| compound | space group | case | functional | remark | result |
|---|---|---|---|---|---|
| InGaZnO4 in the amorphous state | - | Zn atom (bonded to 4 O; 3.01 Å from the defect) at an O vacancy holding two H (charge 0; as one H on metal and a hydroxyl; the missing O was bonded to 3 In; nearest metals In at 2.0 Å, In at 2.1 Å, In at 2.3 Å, Zn at 3.0 Å and Zn at 3.2 Å) | r²SCAN | such values missed their lab check; a learned potential made the glass; it may ionize in a larger cell; includes a lasting rearrangement of the glass | nuclear quadrupole coupling constant C_Q of ⁶⁷Zn 29.5 MHz; asymmetry η_Q of the quadrupole coupling tensor 0.51 |
| Be/F co-substituted anatase TiO2 with 1 Be on the Ti sublattice and 2 F on the O sublattice per 16 f.u. | - | lowest-energy configuration found, zero stress, space group P1, axes of the ideal anatase cell with a ≤ b | PBEsol | the same calculation in r2SCAN+rVV10 missed its lab check; the cell is polar, so this may be a frozen ferroelectric's response | soft TO mode frequency for E ∥ a 229 cm⁻¹; polar soft-mode frequency ω_SM along b 248 cm⁻¹; soft-mode frequency along the c axis 313 cm⁻¹; soft-mode share of the a-axis lattice permittivity 0.15; soft-mode share of the b-axis lattice permittivity 0.19; soft-mode fraction of the ionic dielectric constant along c 0.12 |
| cubic boron nitride | F-43m, no. 216 | zirconium-for-boron substitution (Zr_B), charge +1, defect conc. 1E20 cm-3, w/o free-carrier scattering | r²SCAN + T-matrix and Boltzmann transport | this method missed its lab check on dopants that give free carriers; the defect's scattering is probably a little low | LTC at 300 K with a 20 nm boundary MFP 54.0 W/m-K; LTC at 300 K with a 100 nm boundary MFP 124 W/m-K; LTC at 300 K with a 1000 nm boundary MFP 195 W/m-K |
| titanium-doped ZrO2 in the polar Pca2_1 phase, Ti on 6.25% of cation sites | - | (111) growth plane, +2% biaxial strain, disorder represented by a single quasi-random Zr30Ti2O64 supercell | LDA | not checked against measurements | a lattice parameter 5.255 Å; b lattice parameter 5.032 Å; lattice constant c 5.040 Å |